Computed values

compound & symmetry & system & theory & remark & result & measured \\
\hline
Zr4N3Cl2 & P-3m1, #164 & - & r2SCAN+D4 & - & shear modulus 33 GPa; Young's modulus E 87 GPa & - \\
orthorhombic PdS2 & - & - & r2SCAN+rVV10 & - & enthalpy of formation -0.34 eV atom⁻¹ & formation enthalpy -19 kcal/mol, or -0.275 eV/atom \\
CuInHfS3 & Cmcm & - & HSE06 & - & calculated E_g 1.46 eV & - \\
Sc2ZrN2 & P-3m1, #164 & - & r2SCAN+D4 & - & volume per atom 14.3 Å^3/atom & - \\
CuSi2P3 & Cc & - & r2SCAN, of the electrons alone, at long wavelengths & - & birefringence 0.138; index of refraction (n) 3.561 & - \\
CaCdTi2O6 & P21/m & - & r2SCANh & - & calculated E_g 3.53 eV & - \\
Ac3RhO7 & Cmcm, #63 & - & an independent-particle absorption spectrum (r2SCAN, shifted to HSE06's gap) & by direct transitions alone, 0.16 eV above the indirect gap & absorption onset (α = 1 μm⁻¹) 1.28 eV & - \\
Te8S & C2 & (110) surface & r²SCAN & - & E_surf 0.09 J/m2 & - \\
rutile SnO2 & - & - & r²SCAN & without LO-TO splitting & top zone-centre optical mode 764 cm-1 & highest zone-centre phonon 782 cm⁻¹ (rutile, single crystal, B2g, Raman active) \\
TiWNi6 & P-6m2 & - & r²SCAN & - & enthalpy of formation -0.24 eV atom⁻¹ & - \\
PdSiS3 & C2/m, #12 & wavelength: 443, thickness: 2000, diameter: 50, bias: 3, gap: HSE06, bands: semilocal & a photodiode's simulation (drift-diffusion, with HSE06's gap and AMSET on r2SCAN's bands) & - & photodiode 3 dB bandwidth 9.00 GHz; QE at 443 nm 100 %; efficiency-bandwidth product 8.99 GHz; saturation current density J_sat 517.9 A/cm² & - \\
TlPbCuSiO4 & P-1, #2 & - & HSE06 & - & κ_L along a at 300 K (HSE06, BTE) 0.44 W/(m K); lattice thermal conductivity along the b axis at 300 K from the Boltzmann transport equation with HSE06 0.45 W/(m K); HSE06 κ_ph(300 K) along the crystallographic c axis from the Peierls–Boltzmann equation 0.36 W/(m K); mean free path above which phonons carry half of the heat at 300 K (Boltzmann transport, HSE06) 4.8 nm; directionally averaged lattice thermal conductivity κ_L of the isotopically pure crystal at 300 K from the HSE06 phonon BTE 0.43 W/(m K); relative contribution of four-phonon processes to the scattering of heat-carrying modes at 300 K, from the Boltzmann transport equation with HSE06 37.2 % & - \\